Calculated properties

r2SCAN gives vacancy-assisted manganese migration in scandium trialuminide in Pm-3m, No. 221 (at an Al lattice site with a paired Al vacancy, rich limits bounded by the pure elements or by spontaneously forming vacancies, no competing compounds included) (remark: this method missed its lab check; diffusion in real samples may be far faster) an Al-rich activation energy for diffusion via equilibrium vacancies of 2.71 eV and a Sc-rich activation energy for diffusion via equilibrium vacancies of 2.06 eV.
DD-RSH-CAM gives the silicon interstitial (Si_i) in diarsenic triselenide in C2/m, No. 12 (remark: a charge may not be stable; a lower state may be missing; this method missed its lab check) a transition level ε(4+/2+) measured from the VBM of 0.05 eV and a transition level ε(4+/2+) measured down from the CBM of 0.89 eV.
r²SCAN+rVV10 gives HfO2:Eu (Pca2₁, 12.5% cation-site substitution, 3.12% of O sites vacant for charge balance) (zero stress, single Hf28Eu4O62 SQS, single domain, axis 1 ∥ long axis, axis 3 ∥ P (fluorite reference)) a clamped-ion e33 of 0.50 C m⁻², an internal-strain contribution to the piezoelectric constant e33 of -1.36 C m⁻² and a frozen-ion elastic constant C33 of 428 GPa.
r2SCAN gives one B atom captured by the Al monovacancy in titanium monoaluminide in P4/mmm, No. 123 (B coordinated by 8 Ti and 4 Al) (remark: run without spin, though r2SCAN would give the crystal moments) a minimum B-Ti distance of 2.72 Å, a minimum B-Al distance of 2.82 Å and a B–vacancy distance (vacancy on the nearest ideal Al site) of 0.00 Å.
LAK on r²SCAN geometries predicts that a Zn atom (bonded to 4 O; 2.78 Å from the defect) at an O vacancy holding two H (charge 0; as two H on metals; the missing O was bonded to 2 In, 1 Ga and 1 Zn; nearest metals Ga at 1.7 Å, Zn at 2.0 Å, In at 2.2 Å, In at 2.6 Å and Zn at 3.3 Å) in InGaZnO4 quenched into the amorphous state at 3 K ps⁻¹ (remark: such values missed their lab check; a learned potential made the glass) has a ⁶⁷Zn C_Q of -16.4 MHz.
r²SCAN+rVV10 gives a free-standing (110) slab of tetragonal (P42/nmc) ZrO2 with 8 cation layers (Miller indices referred to a 3.6 × 3.6 × 5.2 Å cell, 2 H2O adsorbed per 26 Å² surface cell on each side) (remark: the same calculation in HSE06 missed its lab check; sensitive to the arrangement of H; the k-mesh can miss a band edge) an IE from the bulk valence band edge (two-face mean) of 6.08 eV.
r²SCAN+rVV10 gives Ga-doped wurtzite Al0.67Sc0.33N with Ga on 16.7% of cation sites ((0001) film, +1% epitaxial strain, one Al24Sc16Ga8N48 SQS supercell) a V/N_cation of 23.54 Å^3, a c/a lattice parameter ratio of 1.510, an average internal parameter u of 0.3982 and a mean biaxial stress (tension positive) of 2.8 GPa.
r²SCAN-D4//ωB97X-D3(BJ) predicts that gaseous Ge2H6 (name: digermane) (remark: this method's mean absolute error is over its lab check's limit) has a VIE of 10.19 eV.
RPBE//r²SCAN+rVV10 predicts that the etch step (*O)3Sn(OH) + HF(g) + H2O(g) → (*O)3SnF + H2O(g) + H2O(g) (HF replacing OH, with H2O as the proton's relay; Sn in place of the reacting Si atom) on α-cristobalite SiO2(101) surface with 4.9 single silanols/nm² (cell area 1.63 nm²) (remark: r2SCAN+rVV10 missed its lab check on barriers; a barrierless path may exist; a higher saddle may lie on the way; the saddle covers only a later part of the step; the saddle covers only part of the step) has a reverse activation barrier with respect to the adsorbed final state of 0.26 eV.
optB88-vdW//rev-vdW-DF2 predicts that the dissociation of adsorbed SiHCl3 into adsorbed SiCl3 and H on Mo(111) (remark: the same calculation in rev-vdW-DF2 missed its lab check; it probably has a faster way to split; the saddle is mainly another motion than the bond's breaking; further bonds break past the saddle) has a transition-state energy relative to the adsorbed reactant of 0.02 eV and a transition-state energy relative to the gas-phase reactant of -0.75 eV.
PBE0-D3(BJ) predicts that the gas-phase reaction HfCl(OH)3 → Hf(OH)3 + Cl has a Hf-L bond length in the reactant (L = leaving ligand, bound through Cl) of 2.361 Å, a total Wiberg-Mayer bond index to the leaving ligand of 0.91, a relaxed bond force constant k_relaxed for the bond that dissociates of 220 N/m, a Σq_Bader over the atoms of the leaving ligand, reactant state of -0.69 e and a De (frozen fragment geometries) of 535 kJ mol⁻¹.
HSE06 gives a complex of a germanium substitutional on aluminum and the aluminum vacancy (Ge_Al–V_Al) in aluminium nitride (most favourable atomic arrangement for each defect charge) (remark: not checked against measurements) a formation energy change ΔE_form of the defect in charge state 0 for a -1.5% hydrostatic change in cell volume of 70 meV, a formation energy change ΔE_form of the defect in charge state 0 for a +1.5% hydrostatic change in cell volume of -83 meV, a formation enthalpy change of the defect in charge state 0 with -2% equibiaxial strain in the (001) plane of 128 meV, a formation enthalpy change of the defect in charge state 0 with +2% equibiaxial strain in the (001) plane of -230 meV, a ΔE_form (-1% strain, uniaxial stress ∥ [100], q = 0, most stable orientation) of 8 meV and a ΔE_form (+1% strain, uniaxial stress ∥ [100], q = 0, most stable orientation) of -57 meV.
r²SCAN+rVV10 predicts that Tb-doped m-ZrO2 (P21/c), 6.25 cat% Tb, with 1.56% compensating O vacancies (unstressed, disorder represented by a single Zr30Tb2O63 quasirandom cell) has a mean net Bader charge of Tb of 2.20 e, a mean net Bader charge of Zr of 2.68 e and a mean net Bader charge of O of -1.35 e.
harmonic transition-state theory on RPBE//rev-vdW-DF2 predicts that the reaction Mo((CH3)3CN)* → Mo(CH3C(CH2)(CH3)N)* + H* on Si-terminated Mo3Si(110) (remark: the barrier may be too low, as DFT didn't follow the whole path) has a log10(k1/s⁻¹), forward step, T = 200 °C of 4.2, a log10(k1/s⁻¹), forward step, T = 300 °C of 5.6, a log10(k1/s⁻¹), forward step, T = 400 °C of 6.6 and a common logarithm of the rate constant of the back reaction in s⁻¹ per site, at 300 °C and unit coverages of 13.1.
HISS + transition-state theory with r²SCAN prefactors predicts that hydrogen-occupied oxygen vacancy (one H) in a-In-Ga-Zn-O, metal atomic ratio In:Ga:Zn = 5:1:3 (site mean) (remark: a learned potential made the glass; not checked against measurements; in r2SCAN it would probably ionise first at some sites) has a lg(k/s⁻¹) for the lowest-barrier H jump from metal to metal at 100 °C in charge state +1 of -12.1, a lg(k/s⁻¹) for the lowest-barrier H jump from metal to metal at 250 °C in charge state +1 of -4.8 and a lg(k/s⁻¹) for the lowest-barrier H jump from metal to metal at 400 °C in charge state +1 of -0.8.
r²SCAN + T-matrix and Boltzmann transport gives Ce on Al's site in alpha-Al2O3 in R-3c (charge +1, no free-carrier scattering, 1e20 defects/cm³, averaged over directions) (remark: this method missed its lab check on dopants that give free carriers; the defect's scattering is probably a little low; may not be converged in the phonon mesh) a lattice thermal conductivity (LTC) at T = 200 K of 39.0 W/m-K, a lattice thermal conductivity (LTC) at T = 400 K of 19.8 W/m-K and a lattice thermal conductivity (LTC) at T = 600 K of 13.9 W/m-K.
rev-vdW-DF2 predicts that atomic F adsorbed on Al-terminated θ-CuAl2(001) (remark: this method missed its lab check) has a binding energy to the surface (negative if bound) of -5.63 eV and a reaction energy of formation from gaseous HF and gaseous H2 of -1.74 eV.
B2GP-PLYP-D3(BJ)//ωB97X-D3(BJ) gives the gas-phase DEA reaction Si2H5Cl + e⁻ → SiH2ClSiH2⁻ + H (parent molecule: chlorodisilane) (remark: not checked against measurements) a thermodynamic threshold (T = 0 K) of 1.61 eV.
optB88-vdW//r²SCAN+rVV10 gives the reaction N-H* + MoO2Cl2 → N-MoO2Cl* + HCl at a full inhibitor layer of 1,2-ethanedithiol (bound by ethanedithiol + NH2* → C2H5S2* + NH3; 3.4 per nm²), less one molecule per cell, on amorphous Si3N4 with 4.3 NH2 and 4.3 NH per 100 Å² of surface (surface cell area 1.16 nm²) (remark: not checked against measurements; its edge-sharing tetrahedra may be unusually reactive; one patch of a glass that a learned potential made; the reference layer relaxed to a lower form; the slab has a lower form) a reaction energy before product desorption, relative to the separated reactants of -0.40 eV and an E(separated products) − E(separated reactants) of 0.00 eV.
r²SCAN ΔSCF predicts that an In atom (neighbours O at 2.03, 2.05, 2.05 and 2.09 Å; nearest metal In at 3.27 Å; 2.46 Å from the defect) at an O vacancy (charge +2; the missing O was bonded to 2 In and 1 Ga; nearest metals In at 2.2 Å, Ga at 2.5 Å, In at 2.5 Å, Zn at 3.4 Å and In at 3.9 Å) in amorphous indium gallium zinc oxide with an atomic ratio of In:Ga:Zn = 1:1:2 (remark: not checked against measurements; a learned potential made the glass; includes a lasting rearrangement of the glass; without the cell's charged background, about 0.2 eV higher per unit of positive charge) has an In 3d XPS binding energy shift vs. the mean over In atoms in the defect-free film of -0.23 eV.
rev-vdW-DF2//r²SCAN+rVV10 predicts that the reaction Ru(EtCp)(dmpd) → C14H19Ru* + H* (by C-H scission; Ru(EtCp)(dmpd) = (2,4-dimethylpentadienyl)(ethylcyclopentadienyl)ruthenium) at a full inhibitor layer of acetylacetone (enol) (bound by Hacac → C5H7O2* + ½ H2; 2.5 per nm²), less one molecule per cell, on bare (0001) face of ruthenium (surface cell area 1.57 nm²) (remark: not checked against measurements) has an apparent activation energy relative to the separated reactants of -0.20 eV, an Ea from the adsorbed state of 0.68 eV, a shift of the transition-state energy by the inhibitor, inhibited less uninhibited surface, each at its best site of 0.96 eV and a reaction energy before product desorption, relative to the separated reactants of -1.06 eV.
DD-PBE0 on HSE06 geometries gives a complex of a carbon substitutional on oxygen and a fluorine substitutional on oxygen (C_O–F_O) in monoclinic hafnium(IV) oxide in P21/c, No. 14 (charge +2, spin 1/2, on the O site with 3 Hf at a mean 2.08 Å and the O site with 3 Hf at a mean 2.08 Å, about C1 symmetry, nucleus: O with 4 Hf at 2.12 to 2.25 Å, 3.19 Å from the atom with the most spin) a ¹⁷O Fermi contact term of -6.45 MHz, an anisotropic part b of the ¹⁷O hyperfine interaction (A∥ = a_iso + 2b) of -2.15 MHz, a ¹⁷O quadrupole coupling constant of -0.87 MHz and a net unpaired spin inside the atomic Voronoi polyhedron of 0.018 electrons.
HSE06 on r²SCAN geometries predicts that an In atom (bonded to 5 O; 3.44 Å from the defect) at an O vacancy holding one H (charge -1; as H on metal; the missing O was bonded to 4 In; nearest metals Ga at 1.7 Å, In at 1.7 Å, In at 1.8 Å, In at 3.2 Å and Zn at 3.6 Å) in amorphous indium gallium zinc oxide with an atomic ratio of In:Ga:Zn = 4:1:1 (remark: such values missed their lab check, which had only other elements; a learned potential made the glass; it may ionize in a larger cell; metals trap two of the electrons, and in HSE06 such forms are almost never as stable as charge +1) has a C_Q(¹¹⁵In) of 176 MHz.
harmonic transition-state theory on r²SCAN+rVV10//rev-vdW-DF2 predicts that the reaction Hf(NH2)Br* → Hf(NH2)* + Br* on Hf/N-terminated HfN(100) (remark: the same calculation in rev-vdW-DF2 missed its lab check on barriers; the program warned about an electronic state) has a log10(k1/s⁻¹), forward step, T = 200 °C of 1.8, a log10(k1/s⁻¹), forward step, T = 300 °C of 3.7, a log10(k1/s⁻¹), forward step, T = 400 °C of 5.0 and a common logarithm of the rate constant of the back reaction in s⁻¹ per site, at 300 °C and unit coverages of 10.8.